DFT results

compound & symmetry & theory & magnetic moment [μB per atom] \\
\hline
MgHfCl$_{6}$ & P$\bar{3}$1c & r2SCAN+U+rVV10 & 0.0 \\
Sc4GeTe4 & Ibam & r2SCAN+rVV10 & 0.0 \\
Li$_{3}$FeV$_{4}$O$_{12}$ & P1 & r2SCAN+U & 0.0 \\
TiCo$_{4}$Ga$_{3}$ & R$\bar{3}$m & r²SCAN & 0.0 \\
LiYPtSn & F-43m & r2SCAN+rVV10 & 0.0 \\
columbite-type cadmium metaniobate & - & r²SCAN & 0.0 \\
Zr$_{5}$Bi & C2/m & r²SCAN & 0.0 \\
Zr2Si & I4/mcm & GGA-PBEsol & 0.0 \\